Computed values

According to r2SCAN-L, tetragonal Rb2LiTcO4 (space group I-4) has a formation energy of -1.77 eV/atom.
Experimentally, ZnO (F-43m) has a band gap of 3.27 eV (zinc blende). According to rSCAN, B3 ZnO has a computed smallest direct gap of 1.136 eV.